Simulation summary

amorphous In-Ga oxide (In:Ga = 1:5), In atom (bonded to 6 O at 2.07 to 2.55 Å), defect-free, quenched sample 5 by r2SCAN (remark: such values missed their lab check, which had only other elements; a learned potential made the glass) -> quadrupole coupling C_Q of ¹¹⁵In -256 MHz, field-gradient asymmetry η 0.73
substitutional Sc at the Mo site 4.1 Å below the Si-terminated Mo₃Si(110) surface by RPBE on rescaled rev-vdW-DF2 geometries (remark: the same calculation in rev-vdW-DF2 missed its lab check on pure metals) -> substitution energy (Sc taken from solid Sc, Mo returned to solid Mo) 0.11 eV
Al₂O₃ (amorphous, 7.2 surface OH per nm²), Zr atom (bonded to 4 N, and to O of the surface) of intact adsorbed Zr(NMe2)4, surface coverage 0.45 nm⁻² by HSE06 ΔSCF on r2SCAN+rVV10 geometries (remark: not checked against measurements; one small patch, and a learned potential made the glass; the surface is metastable, as it has a lower form; at best metastable, as a reacted form is lower; less sure for a transition metal in a compound) -> core-level Zr 3d5/2 binding-energy shift (relative to Zr bonded to 4 N in gaseous Zr(NMe2)4) 0.65 eV
Co(CH3N(CH2)CH2CH2N(CH3)CH3) adsorbed on Al/Co-terminated CoAl(110) precovered with 4.4 AlCl per nm², simulation cell of 0.91 nm² in the surface plane by RPBE//rev-vdW-DF2 (remark: the same calculation in rev-vdW-DF2 missed its lab check on clean surfaces) -> formation energy (against Co(s), CH4(g), NH3(g) and H2(g)) 8.75 eV, change in adsorption energy from the clean surface (positive if weaker) 0.81 eV
α-cristobalite SiO2(101) with 4.9 single silanols per nm², reaction O-H* + SiMe3(NHSiMe3) + MeNH2 → O-SiMe3* + SiMe3(NH2) + MeNH2 (first ligand exchange), 1.63 nm² cell by r2SCAN+rVV10 -> length of the new Si-O bond in the product 1.66 Å
P6₃mc phase of ZnO with 1.39% of its oxygen atoms replaced by iodine (5.9×10²⁰ cm⁻³), without spin-orbit coupling, periodic arrangement of neutral dopant atoms, undoped bulk r2SCAN cell dimensions by r2SCAN (remark: the same calculation in HSE06 missed its lab check) -> Fermi level above the valence band edge 2.111 eV, rise of the absorption edge 0.966 eV, optical effective mass of the electrons 0.394 m_e, unscreened plasma energy 1.43 eV
ferroelectric orthorhombic hafnia, titanium–hydrogen defect pair (Ti_Hf–Hᵢ), charge -3, C1 symmetry, local vibrational mode: the 2nd highest of 3 by r2SCAN -> share of the mode's kinetic energy (on the defect's H) 0.98
adsorbed CH₂ on Mo(110) with preadsorbed F at 10.7 atoms/nm², simulation cell of 1.12 nm² in the surface plane by RPBE//rev-vdW-DF2 (remark: the same calculation in rev-vdW-DF2 missed its lab check on clean surfaces; the layer rearranges into a higher form than its reference, and a lower one may exist; the layer has a lower arrangement that the search missed) -> formation energy (against CH4(g) and H2(g)) 0.94 eV, change in adsorption energy from the clean surface (positive if weaker) 0.23 eV